Simulation summary

According to PBE, Ti substituting for Nb in delta′-NbN [P63/mmc] (12.5% Ti) has a lattice parameter a of 2.979 Å, a unit cell dimension c of 5.512 Å, a doped-site bond distance d_avg, averaged over the 6 nearest neighbours of 2.191 Å and a relative change in volume per atom of -1.308 %. According to PBE+D3(BJ), hexagonal NbMo3S8 [P-6m2] has a lattice parameter a of 3.185 Å and a unit cell dimension c of 23.98 Å. According to PBEsol, rhombohedral MgPbCSe [R3m] has a lattice parameter a of 3.913 Å, a unit cell dimension c of 20.49 Å, a ρ_calc of 5.913 g cm⁻³, a ⟨d_NN⟩ of 2.318 Å and a smallest interatomic separation of 2.126 Å. At the PBEsol level, a W-on-Ti substitution (WTi) in tetragonal TiMoAl6 [P4/mmm] (doped at 1 in 4, biaxially strained by -1.2% in the (001) plane) shows a lattice parameter a of 3.745 Å, a unit cell dimension c of 8.418 Å, a doped-site bond distance d_avg, averaged over the 12 nearest neighbours of 2.760 Å and a relative change in volume per atom of -0.488 %. At the PBE level, wurtzite HgS shows a lattice parameter a of 4.244 Å, a unit cell dimension c of 6.925 Å, a ρ_calc of 7.154 g cm⁻³, a ⟨d_NN⟩ of 2.595 Å and a smallest interatomic separation of 2.595 Å. In experiments on HgS (phase not stated), the density is 8.1 g/cm³ (given as specific gravity). At the r²SCAN level, B3 ZrC shows a lattice parameter a of 5.090 Å. According to r²SCAN, Fe substituting for Ga in zinc-blende GaAs [F-43m] (1 in 16) has a lattice parameter a of 5.667 Å, a doped-site bond distance d_avg, averaged over the 4 nearest neighbours of 2.427 Å and a relative change in volume per atom of -0.101 %. At the PBEsol level, MgZn5S3Se3 [P3m1] shows a lattice parameter a of 3.920 Å and a unit cell dimension c of 19.25 Å. At the PBEsol level, an As-on-Ge substitution (AsGe) (next to 2 Si and 2 Sn) in monoclinic SnSi3CGe3 [Pm] (As doping level: 16.7%) shows a lattice parameter a of 6.550 Å, a lattice parameter b of 3.814 Å, a unit cell dimension c of 6.681 Å, a doped-site bond distance d_avg, averaged over the 4 nearest neighbours of 2.502 Å and a relative change in volume per atom of 0.402 %. According to PBE, S substituting for P in Al2NP [R3m] (6.25% S) has a lattice parameter a of 3.476 Å, a unit cell dimension c of 17.48 Å, a doped-site bond distance d_avg, averaged over the 4 nearest neighbours of 2.327 Å and a relative change in volume per atom of -0.381 %. At the LDA level, a Se-on-As substitution (SeAs) in rhombohedral InAlPAs [R3m] (1 out of 7) shows a lattice parameter a of 4.044 Å, a unit cell dimension c of 19.95 Å, a doped-site bond distance d_avg, averaged over the 4 nearest neighbours of 2.594 Å and a relative change in volume per atom of 0.491 %. At the PBE level, a Nb-on-Mo substitution (NbMo) in tetragonal W5Mo2 [I4/mmm] (Nb doping level: 25%) shows a lattice parameter a of 3.185 Å, a unit cell dimension c of 22.29 Å, a doped-site bond distance d_avg, averaged over the 8 nearest neighbours of 2.768 Å and a relative change in volume per atom of 0.906 %. According to PBE, PbCdTe2 [R-3m] has a lattice parameter a of 4.490 Å and a unit cell dimension c of 21.94 Å. According to PBEsol, a Cd-on-Ga substitution (CdGa) in tetragonal Cu2MnGaTe4 [I-4] (1 out of 4) has a lattice parameter a of 5.963 Å, a unit cell dimension c of 11.97 Å, a doped-site bond distance d_avg, averaged over the 4 nearest neighbours of 2.780 Å and a relative change in volume per atom of 0.697 %. According to PBE, an As-on-Te substitution (AsTe) (site 4 of 5) in monoclinic Cd3Hg2Te5 [Cm] (1 out of 15) has a lattice parameter a of 8.085 Å, a lattice parameter b of 4.667 Å, a unit cell dimension c of 19.21 Å, a doped-site bond distance d_avg, averaged over the 4 nearest neighbours of 2.625 Å and a relative change in volume per atom of -1.929 %. At the rev-vdW-DF2 level, a Ga-on-Ge substitution (GaGe) (site 2 of 2) in trigonal ScGe2SbSe5 [P3m1] (Ga doping level: 25%) shows a lattice parameter a of 3.942 Å, a unit cell dimension c of 16.01 Å, a doped-site bond distance d_avg, averaged over the 6 nearest neighbours of 2.825 Å and a relative change in volume per atom of -0.752 %.